When NbTaSr4O9 [P3c1, #158] is calculated with PET-OMat-S (machine-learned potential) (remark: without LO-TO splitting), the top optical phonon is 718 cm⁻¹.
We ran DFT-PBEsol on AlAgTi [P6_3/mmc, #194] (remark: without LO-TO splitting) and found that its top optical phonon is 312 cm⁻¹.